{"formula": "reaction Ir(C2H4)2(acac)* → Ir(C2H4)2* + acac* on Ir(211) precovered with 7.7 O per nm²", "case": "1.82 nm² cell, acac: acetylacetonate", "xc": "RPBE//rev-vdW-DF2", "remark": "the barrier may be too high, as the path starts above the reactants' lowest state; only an estimate, as no saddle converged", "energy of the transition state relative to the gas-phase reactant [eV]": 2.91, "energy of the transition state less that on the clean surface, both relative to the gas [eV]": 3.63}
{"formula": "amorphous Al2O3 with 7.2 OH per nm²", "case": "C atom (bonded to H and 2 C; one of 5 alike) of intact adsorbed aniline, coverage 0.90 per nm²", "xc": "HSE06 ΔSCF on r2SCAN+rVV10 geometries", "remark": "not checked against measurements; one small patch, and a learned potential made the glass; the surface is metastable, as it has a lower form", "core-level C 1s binding-energy shift (relative to C bonded to H and 2 C in gaseous aniline, a mean over 5 such atoms) [eV]": 0.29}